DFT results

[B3LYP-D4/C-PCM] the aqueous oxidation of the Si-H bond of SiF3-H by H2O2 with F⁻, 3 further explicit waters, etchant at 1 mol/L, its parts already together, multistep oxidation (remark: this method missed its lab check): Gibbs energy rise at 25 °C (between the two points that set ωB97M-V's barrier) = 61.7 kJ/mol
[B3LYP-D4/C-PCM] acid hydrolysis of the Zr–O bond in the ZrO₂ cluster model Zr(OH)₃-OZr(OH)₃ by aqueous H₃O⁺, hydrolysis reaction, 3 additional explicit waters, etchant concentration 1 mol/L (remark: this method missed its lab check; the metal has fewer neighbors than in many solids, so may react far more easily than its film; the metal may hold too few waters; ωB97M-V's barriers on metals are below measured ones; forms with a further bridge, which can be much lower, were left out): Gibbs energy rise at 25 °C (between the two points that set ωB97M-V's barrier) = 47.7 kJ/mol
[B3LYP-D4/C-PCM] the aqueous cleavage of the Si-N bond of Si(CH3)2(NH2)-NHSiH3 (a cluster model of SiCN) by water, 3 further explicit waters, in pure water, associative path (remark: this method missed its lab check; rough, as its top isn't a saddle; ωB97M-V's Si-N barriers are far below those from measured etch rates): Gibbs energy rise at 25 °C (between the two points that set ωB97M-V's barrier) = 86.9 kJ/mol
[B3LYP-D4/C-PCM] the aqueous cleavage of the Si-O bond of SiF3-OSiH3 (a cluster model of SiO2) by acid hydrolysis with H3O⁺, no further explicit waters, etchant at 1 mol/L, associative path (remark: this method missed its lab check; with so few waters the barrier may be far off): Gibbs energy rise at 25 °C (between the two points that set ωB97M-V's barrier) = 113.1 kJ/mol
[B3LYP-D4/C-PCM] the aqueous cleavage of the Si-O bond of SiF3-OAl(OH)2(H2O) (a cluster model of a silicate of Al) by HF2⁻, 3 further explicit waters, etchant at 1 mol/L, associative path (remark: this method missed its lab check; another path, with a much lower barrier, may be taken instead; the metal has fewer neighbors than in many solids, so may react far more easily than its film; the metal may hold too few waters; forms with a further bridge, which can be much lower, were left out): Gibbs energy rise at 25 °C (between the two points that set ωB97M-V's barrier) = 46.8 kJ/mol
[B3LYP-D4/C-PCM] aqueous oxidation of the Ge-Si bond of Ge(OH)2-Si on an edge of a ten-atom cage cut from silicon and capped with H, as on a (100) face, with Si elsewhere (a cluster model of SiGe) by H2O2, 3 extra explicit H2O, [etchant] = 1 M, multistep oxidation pathway (remark: this method missed its lab check; ωB97M-V's barriers for Ge and SiGe are far above those from measured etch rates): Gibbs energy rise at 25 °C (between the two points that set ωB97M-V's barrier) = 64.6 kJ/mol
[B3LYP-D4/C-PCM] hydrolytic Si–O scission aided by NH₃(aq) in the Si(OSiH₃)(CH₃)₂-OSiH₃ cluster representing a low-k SiCOH dielectric, extra explicit waters: 3, etchant: 1 M, mechanism: associative (remark: this method missed its lab check): Gibbs energy rise at 25 °C (between the two points that set ωB97M-V's barrier) = 95.8 kJ/mol
[B3LYP-D4/C-PCM] HCl-induced splitting of Sn(OH)F₂-OSn(OH)₃ (SnO₂ model cluster) at its Sn–O bond under aqueous conditions, 1 M pre-complexed etchant, +3 explicit H2O, new metal-ligand bond forms first (remark: this method missed its lab check; the metal has fewer neighbors than in many solids, so may react far more easily than its film; the metal may hold too few waters; ωB97M-V's barriers on metals are below measured ones; forms with a further bridge, which can be much lower, were left out): Gibbs energy rise at 25 °C (between the two points that set ωB97M-V's barrier) = 61.2 kJ/mol
[B3LYP-D4/C-PCM] Si–N bond cleavage by aqueous OH⁻ in the silicon nitride cluster model SiF₃-NHSiH₃, etchant at 1 mol/L, no additional explicit waters, associative path (remark: this method missed its lab check; with so few waters the barrier may be far off; ωB97M-V's Si-N barriers are far below those from measured etch rates): Gibbs energy rise at 25 °C (between the two points that set ωB97M-V's barrier) = 117.8 kJ/mol
[B3LYP-D4/C-PCM] aqueous reaction of HF with Hf(OH)₃-NHHf(OH)₃ (a model cluster for the oxidised surface of hafnium nitride) that breaks the Hf–N bond, plus 3 explicit H2O, etchant conc. 1 M, route beginning with attachment of the incoming group to the metal (remark: this method missed its lab check; the metal has fewer neighbors than in many solids, so may react far more easily than its film; the metal may hold too few waters; ωB97M-V's barriers on metals are below measured ones; forms with a further bridge, which can be much lower, were left out): Gibbs energy rise at 25 °C (between the two points that set ωB97M-V's barrier) = 53.6 kJ/mol
[B3LYP-D4/C-PCM] the aqueous cleavage of the Sn-O bond of Sn(CH3)(OH)2-OSn(OH)2CH3 (a cluster model of a tin-oxo resist) by oxalic acid, 3 further explicit waters, etchant at 1 mol/L, a path on which the metal first binds the new group (remark: this method missed its lab check; the metal has fewer neighbors than in many solids, so may react far more easily than its film; the metal may hold too few waters; ωB97M-V's barriers on metals are below measured ones; forms with a further bridge, which can be much lower, were left out): Gibbs energy rise at 25 °C (between the two points that set ωB97M-V's barrier) = 35.4 kJ/mol
[B3LYP-D4/C-PCM] the aqueous cleavage of the Ge-Si bond of Ge(SiH3)(OH)2-SiH3 (a cluster model of SiGe) by HF, no further explicit waters, etchant at 1 mol/L, direct path with no adduct (remark: this method missed its lab check; ωB97M-V's barriers for Ge and SiGe are far above those from measured etch rates): Gibbs energy rise at 25 °C (between the two points that set ωB97M-V's barrier) = 186.0 kJ/mol